DFT results

Formula  Space group  System  Theory  Remark  Result
Zr₂Ti₂Mn₃Rh  P4mm, tetragonal  2 + 2 superlattice  r2SCAN meta-GGA  doubtful  volume 17 Å³/atom
BSe  -  two-dimensional (2D) nanosheet, two layers, turned 180°, Se over a hollow  rVV10  doubtful: the cell may not be fully relaxed  ionization energy 5.5 eV
K2BrCl  P4/mmm  1 + 1 superlattice  r2SCAN+D4  -  volume 33 Å³/atom
ScCu₂Ag₂Sn  Imm2, orthorhombic  1 + 1 superlattice  DFT (PBEsol)  -  theoretical band gap 0.0 eV